- NiPd(NH3)4(C2O4)2·4H2O (I222): r2SCAN+U+rVV10 mean Ni spin moment together with the spin it induces in its surroundings 2 μB
- SrCoAsO6 (#149): r2SCAN+U mean Co spin moment together with the spin it induces in its surroundings 2 μB
- CaLaMnFeO6 (#7): r2SCAN+U mean Mn spin moment together with the spin it induces in its surroundings 3 μB, mean Fe spin moment together with the spin it induces in its surroundings 5 μB
- La3OsO7 (Cmcm): DFT (r2SCAN) mean Os spin moment together with the spin it induces in its surroundings 2.78 μB
- Ca3Mn2Cu2As4 (#164): DFT (r2SCAN) mean Mn spin moment together with the spin it induces in its surroundings 4.62 μB
- double perovskite SFWO: r2SCAN+U mean Fe spin moment together with the spin it induces in its surroundings 4 μB
- Ca2TiReO6 (#11): DFT (r2SCAN) mean Re spin moment together with the spin it induces in its surroundings 2.47 μB
- Rb2GeVF6 (#225): r2SCAN+U mean V spin moment together with the spin it induces in its surroundings 3 μB